Compound  Symmetry  Case  Functional  Remark  μ_Y in the PAW sphere at defect charge state q = +2 [μB]
α-quartz SiO2  No. 154  Y_Si defect  DFT (r2SCAN)  this charge state isn't settled  -0.01